PBEsol ΔSCF on r2SCAN+rVV10 geometries run on uncovered (110) face of molybdenum, C atom (bonded to 3 H and Si; one of 4 alike) of intact adsorbed SiMe3(NHSiMe3), coverage 0.89 × 10¹⁴ cm⁻² (remark: not checked against measurements; the hole is probably overscreened in this small cell; a charge-transfer final state, so the main line may lie higher) finished: core-level C 1s binding-energy shift (relative to C bonded to 3 H and Si in gaseous SiMe3(NHSiMe3), after adding the adsorbate-free surface's work function) = 0.18 eV
HSE06 ΔSCF on r2SCAN+rVV10 geometries run on amorphous SiO2 surface with OH at an areal density of 4.1 nm⁻², C atom (in C2H5Al; bonded to 3 H and C) of the adsorbed product of the step O-H* + O-AlEt2* → (O)2AlEt* + C2H6 (earlier: AlEt3 monomer binds at O-H and loses Et as C2H6), coverage 0.69 × 10¹⁴ cm⁻² (remark: not checked against measurements; one small patch, and a learned potential made the glass; the surface is metastable, as it has a lower form; the product may have lower forms) finished: ΔE_B(C 1s) relative to C bound to 3 H and C in the free Al(C2H5)3 molecule = 0.21 eV
PBEsol ΔSCF on r2SCAN+rVV10 geometries run on hydroxylated α-Al2O3(0001), with 15.3 bridging OH per nm², C atom (in C13H17HfO; bonded to H and 2 C; one of 3 alike) of the adsorbed product of the step O-H* + Hf(MeCp)2Me(OMe) → O-Hf(MeCp)2(OMe)* + CH4, coverage 0.73 per nm² (remark: not checked against measurements; the product may have lower forms) finished: core-level C 1s binding-energy shift (relative to C bonded to H, 2 C and Hf in gaseous Hf(MeCp)2Me(OMe), 1.42, 1.42 and 2.50 Å from its heavy neighbours) = -2.65 eV
PBEsol ΔSCF on r2SCAN+rVV10 geometries run on (2×2)-O_fcc/Ir(111) at θ_O = 0.25, C atom (bonded to 2 H, O and C) of intact adsorbed EtOH, coverage 0.98 × 10¹⁴ cm⁻² (remark: not checked against measurements) finished: core-level C 1s binding-energy shift (relative to C bonded to 2 H, O and C in gaseous EtOH, after adding the adsorbate-free surface's work function) = -0.63 eV
HSE06 ΔSCF run on 4H-SiC/SiO2 heterostructure formed on the polar faces, C atom (bonded to 4 Si at 1.85 to 1.90 Å; 3.4 Å from the defect's centre; 0.7 Å into the 4H-SiC from the interface at the C face (000-1) of 4H-SiC) at interstitial H (charge -1; 1.7 Å into the amorphous SiO2 from the interface at the C face (000-1) of 4H-SiC) in a stack (remark: atoms' shifts narrowly missed their lab check; one small model of the interface; atoms move off their sites) finished: E_B(C 1s, with defect) − E_B(C 1s, same atom without defect) = -0.78 eV
PBEsol ΔSCF on r2SCAN+rVV10 geometries run on amorphous InGaZnO4 surface with OH at an areal density of 6.9 nm⁻², C atom (bonded to H and 2 C; one of 5 alike) of intact adsorbed aniline, coverage 0.86 × 10¹⁴ cm⁻² (remark: not checked against measurements; one small patch, and a learned potential made the glass; the surface is metastable, as it has a lower form) finished: core-level C 1s binding-energy shift (relative to C bonded to H and 2 C in gaseous aniline, 1.39 and 1.39 Å from its heavy neighbours) = 0.02 eV
HSE06 ΔSCF on r2SCAN+rVV10 geometries run on fluorinated (-111) surface of monoclinic HfO2 with 18.3 F atoms per nm², C atom (bonded to 3 H and Si; one of 3 alike) of intact adsorbed SiMe3Cl, coverage 0.76 × 10¹⁴ cm⁻² (remark: not checked against measurements; the surface is metastable, as it has a lower form; a bond of the surface opens) finished: core-level shift (CLS) of C 1s relative to the C atom with 3 H and one Si as nearest neighbors in the free Me3SiCl molecule = 0.88 eV
PBEsol ΔSCF on r2SCAN+rVV10 geometries run on uncovered (0001) face of ruthenium, C atom (bonded to H and 2 C) of intact adsorbed pyridine, coverage 0.99 × 10¹⁴ cm⁻² (remark: not checked against measurements) finished: core-level C 1s binding-energy shift (relative to C bonded to H and 2 C in gaseous pyridine, 1.39 and 1.39 Å from its heavy neighbours, after adding the adsorbate-free surface's work function) = -1.28 eV
PBEsol ΔSCF on r2SCAN+rVV10 geometries run on clean Si(100)-p(2×2) surface with asymmetric dimers, C atom (bonded to H and 2 C; one of 3 alike) of intact adsorbed aniline, coverage 0.85 × 10¹⁴ cm⁻² (remark: not checked against measurements; less sure, as electrons probably drifted into a level that the hole pulls down) finished: core-level C 1s binding-energy shift (relative to C bonded to H and 2 C in gaseous aniline, 1.39 and 1.39 Å from its heavy neighbours) = -0.55 eV
RPBE ΔSCF on r2SCAN+rVV10 geometries run on uncovered (0001) face of cobalt, C atom (in C4H9S; bonded to 2 H, C and S) of reacted BuSH (split into C4H9S (on Co) and H (on Co)), coverage 1.19 × 10¹⁴ cm⁻² (remark: not checked against measurements; other products may be lower) finished: core-level C 1s binding-energy shift (relative to C bonded to 2 H, C and S in gaseous BuSH, after adding the adsorbate-free surface's work function) = -1.80 eV
PBEsol ΔSCF on r2SCAN geometries run on beta-Si3N4 [P63/m], O–C complex (ON–CN), charge 0, on the N site with 3 Si at 1.73 to 1.74 Å and the N site with 3 Si at 1.73 Å, atom: C with 3 Si at 1.71 to 1.76 Å, part of the defect (remark: such values missed their lab check) finished: C 1s XPS chemical shift vs. C on the Si site (q = 0) = -7.72 eV